Compound & Case & Functional & Remark & Result \\
\hline
a-Al₂O₃ (7.2 OH/nm²) & surface O atom (bonded to 3 Al; accepting an H bond from O; 2.9 Å below the adsorbate-free surface's top heavy atom) beside intact adsorbed SiF2, θ = 0.90 nm⁻² & r2SCAN+rVV10 & one small patch, and a learned potential made the glass; the surface is metastable, as it has a lower form; a bond of the surface opens & minimum bond distance r_min(O–Al) 1.77 Å; length of the longest oxygen–aluminum bond 1.92 Å; H-to-acceptor distance in the hydrogen bond received from oxygen 1.65 Å \\
clean W(110) single-crystal surface & ordered monolayer of the carboxylic acid C11H5F17O2 (R-COOH → RCOO* + ½ H2, R = 1H,1H,2H,2H-perfluorodecyl), 2.36 molecules/nm², 1 per cell & r2SCAN+rVV10 on rev-vdW-DF2 geometries & not checked against measurements & average reaction energy per adsorbate (uncoated surface and gas as reference, negative = favourable) -3.06 eV; work function of the surface without the monolayer 5.01 eV \\
OCHNCHC(O)O* fragmentation step giving CHNCHO* + CO₂* on an Cu(111) slab & - & optB88-vdW//rev-vdW-DF2 & not checked against measurements & ΔrE for separately adsorbed species 0.50 eV \\
amorphous Si₃N₄ with 4.3 NH₂ and 4.3 NH per 100 Å² of surface & reaction [C8H17O3P]H* + MoCl5 → [C8H17O3P]MoCl4* + HCl at a full inhibitor layer of octylphosphonic acid (bound by OctPO3H2 + NH2* → PC8H18O3* + NH3; 4.3 per nm²), less one molecule per cell,, surface cell area 1.16 nm², p = 10 Pa & transition-state theory on r2SCAN+rVV10 & not checked against measurements; an unconfirmed saddle; its edge-sharing tetrahedra may be unusually reactive; one patch of a glass that a learned potential made; the reference layer relaxed to a lower form; the slab has a lower form; with estimated vibrations & Arrhenius parameter Ea for the rate constant from the adsorbed state at 400 °C 0.87 eV; log10(A / s⁻¹) for the reaction from the adsorbed state at 400 °C 11.8; log10 of the first-order rate constant for reaction of the adsorbed species, in s⁻¹, at 400 °C 5.3; log10 of the reactive uptake coefficient at 400 °C -8.6 \\
H₂O₂* on hexagonal La₂O₃(0001) hydroxylated to 10.0 OH per nm² & molecular adsorption, coverage 0.83 nm⁻² & rev-vdW-DF2//r2SCAN+rVV10 & not checked against measurements; one of several forms of this termination; the surface is metastable, as it has a lower form & electronic adsorption energy ΔE_ads, exothermic negative -1.14 eV \\
amorphous InGaZnO_x (In/Ga/Zn molar ratio 1/1/4) & O atom (bonded to 1 Ga and 2 Zn; to 1 In, 1 Ga and 2 Zn without the defect; 2.75 Å from the defect) at an O vacancy (charge 0; the missing O was bonded to 2 In and 2 Zn; nearest metals In at 1.8 Å, In at 2.2 Å, Zn at 2.4 Å, Zn at 3.0 Å and Zn at 3.4 Å) & HSE06 on r2SCAN geometries & such values missed their lab check; a learned potential made the glass; it may ionize in a larger cell; the sign means little, as η is near 1 & ¹⁷O NMR quadrupolar coupling parameter C_Q 3.68 MHz \\
[Pb(C₂H₃O₂)(H₂O)₃]⁺ in aqueous solution & roughly square pyramidal, singlet, ligand bound by 2 carboxyl O; ligand, in any protonation state: acetate & ωB97M-V/SMD//B3LYP-D4 with no outer waters & - & smallest Wiberg bond index for carboxy O atoms bound to Pb 0.21; largest Wiberg bond index between Pb and a carboxyl O of the ligand 0.30; Pb–Ow Wiberg bond index (min) 0.21; highest Wiberg bond index (WBI) between Pb and a coordinated water molecule 0.22 \\
the reaction CH2* + O* → CH* + OH* on Mo(321) & - & RPBE//rev-vdW-DF2 & - & activation energy relative to the separately adsorbed reactants 1.01 eV \\
low-density a-InGaZnO₄ model with ρ = 5.53 g·cm⁻³ & In atom (neighbours O at 2.08, 2.13, 2.13, 2.22 and 2.39 Å; nearest metal Zn at 3.13 Å; 2.81 Å from the defect) at an O vacancy holding one H (charge 0; as H on metal; the missing O was bonded to 3 In and 1 Ga; nearest metals In at 1.9 Å, Zn at 2.1 Å, In at 2.3 Å, Ga at 3.0 Å and Ga at 3.5 Å) & LAK on r2SCAN geometries & a learned potential made the glass; this form is never the stable one in HSE06 & site-projected s spin magnetisation (PAW sphere) 0.010 electrons; p contribution to the atom's net spin in its projector augmented-wave (PAW) sphere 0.006 electrons; l = 2 spin population in the atom's PAW augmentation sphere 0.001 electrons \\
the gas-phase reaction Y(iBu)Cl2 → YCl2 + iBu & - & a collision-limit estimate on CCSD(T)//PBE0-D3(BJ) & not checked against measurements & log10 k∞ (s⁻¹), upper bound, 200 °C -12.2; log10 k∞ (s⁻¹), upper bound, 300 °C -6.6; log10 k∞ (s⁻¹), upper bound, 400 °C -2.7 \\
bare Ru(0001) & full inhibitor layer of 1,3-diisopropylimidazol-2-ylidene (bound by IiPr → C9H15N2* + ½ H2), 1.57 nm² cell, 1.9 molecules per nm² & RPBE//r2SCAN+rVV10 & r2SCAN+rVV10 missed its lab check on layers' densities and losses & average energy change of the reaction per molecule 1.11 eV; re-adsorption reaction energy of the least strongly bound molecule 2.24 eV \\
gas-phase dissociative ionization e⁻ + Pt(acac) → Pt + acac⁺ (rearranged) + 2 e⁻ & acac: acetylacetonato & ωB97M-V//ωB97X-D3(BJ) & not checked against measurements; a ground state's spin is unsure & 0 K thermochemical limit for the reaction 11.08 eV \\